Computed values

PBEsol on HSE06 geometries gives carbon replacing silicon next to an oxygen self-interstitial in α-quartz silica [No. 154] (-1 charge state, S = 1/2, symmetry close to C1) (remark: this charge is never the stable one) a total net spin on carbon atoms of 0.00 electrons, a total net spin on oxygen atoms of 1.01 electrons and a total net spin on silicon atoms of -0.01 electrons.

PBEsol on HSE06 geometries predicts that a vacancy on the carbon sublattice in 4H-silicon carbide (4H, C(k) site, q = +1, S = 1/2, approx. Cs symmetry) has a total net spin on carbon atoms of 0.30 electrons and a total net spin on silicon atoms of 0.70 electrons.

HSE06 gives carbon replacing nitrogen next to a vacancy on the nitrogen sublattice in beta-silicon nitride [No. 176] (charge state -1, total spin 1/2, on two N sites coordinated by 3 and 3 Si atoms at average distances of 1.73 and 1.74 Å respectively, approximate point group Cs) a total net spin on carbon atoms of 0.01 electrons, a total net spin on nitrogen atoms of 0.29 electrons and a total net spin on silicon atoms of 0.70 electrons.

r2SCAN on HSE06 geometries gives Zn on Si's site next to interstitial C in diamond cubic Si [Fd-3m] (charge -1, spin 1/2, about C2v symmetry) (remark: a lower, rearranged state exists) a total net spin on carbon atoms of 0.57 electrons, a total net spin on silicon atoms of 0.42 electrons and a total net spin on zinc atoms of 0.01 electrons.

PBEsol on HSE06 geometries predicts that chlorine at a substitutional site in carbon [No. 227] (charge -1, spin 1, about C2v symmetry) has a total net spin on carbon atoms of 1.64 electrons and a total net spin on chlorine atoms of 0.36 electrons.

PBEsol on HSE06 geometries predicts that carbon replacing oxygen next to silicon replacing hafnium in baddeleyite-type hafnium oxide (charge state +3, total spin 1/2, O site with CN = 3 (avg. O–Hf 2.08 Å), point group ≈ C1) has a total net spin on carbon atoms of 0.50 electrons, a total net spin on hafnium atoms of 0.14 electrons, a total net spin on oxygen atoms of 0.33 electrons and a total net spin on silicon atoms of 0.03 electrons.

PBEsol on HSE06 geometries predicts that carbon replacing oxygen in monoclinic zirconia [No. 14] (charge state +3, total spin 1/2, O site with CN = 3 (avg. O–Zr 2.09 Å), point group ≈ C1) has a total net spin on carbon atoms of 0.46 electrons, a total net spin on oxygen atoms of 0.32 electrons and a total net spin on zirconium atoms of 0.22 electrons.